optB86b-vdW on r2SCAN geometries gives dissolved Ca in trigonal Nb2N [#162] (Δμ_i ≤ 0 and vacancy E_f ≥ 0 as the only bounds on the rich limits, no limits from other compounds) (remark: the same calculation in r2SCAN missed its lab check) a Q (V_Nb mechanism, equilibrium, Nb-rich, from the most stable site) of 6.24 eV and an equilibrium activation energy Q for diffusion via Nb vacancies in the N-rich limit, measured from its lowest-energy site of 4.66 eV.